We ran HISS on near-interface Sn_Ga plus H in an a-SiO2/a-InGaZnO4 stack (6.3 Å into the amorphous InGaZnO4 from interface 1) (remark: one site in one model; shallow levels aren't counted) and found that its Fermi-level-independent charge state in the band gap of amorphous InGaZnO4 is 2 e.
We ran transition-state theory on optB88-vdW//r2SCAN+rVV10 on tetrakis(dimethylamido)hafnium adsorbed on a full inhibitor layer of ethanethiol (bound by EtSH → C2H5S* + ½ H2; 6.3 per nm²), less one molecule per cell, on bare ruthenium(0001) (1.57 nm² cell, gas at 10 Pa) (remark: not checked against measurements; with estimated vibrations) and found that its base-10 logarithm of the equilibrium fractional coverage of the intact adsorbate at 250 °C, without reactions is -8.2.
We ran a collision-limit estimate on ωB97M-V//PBE0-D3(BJ) on the gas-phase reaction As(OMe)3 → As(OMe)2 + OMe (remark: not checked against measurements) and found that its log10 of an upper bound on the high-pressure rate constant in s⁻¹ at 200 °C is -16.1, its log10 of an upper bound on the high-pressure rate constant in s⁻¹ at 300 °C is -10.0 and its log10 of an upper bound on the high-pressure rate constant in s⁻¹ at 400 °C is -5.7.
When the reaction HfCl4 → HfCl3* + Cl* on bare WC(0001), ending in W (0.88 nm² cell) is calculated with rev-vdW-DF2//r2SCAN+rVV10 (remark: not checked against measurements), the reaction energy from the separated reactants to the adsorbed products is -2.54 eV.